Formula	Space group	Case	Method	Remark	Result
ordered Ge1.5Si1.5C	Pmm2	-	HSE12s	without LO-TO splitting	top zone-centre optical mode 668 1/cm
ordered Ga0.2Al0.8P	R3m	at the lattice parameters of GaAl4As5	HSE06 hybrid DFT	-	computed band gap 2.41 eV
GdSc5TeO12	P1	-	r2SCAN meta-GGA	-	mean atomic volume 11.9 Å^3/atom
Li2CaMgBr4Cl2	P1	-	r2SCAN meta-GGA	-	ρ 3.143 g/cm³; average nearest-neighbor distance 2.555 Å; a 6.695 Å; lattice constant b 6.802 Å; c 7.329 Å; Cl–neighbour distance averaged over the 4 closest atoms 2.702 Å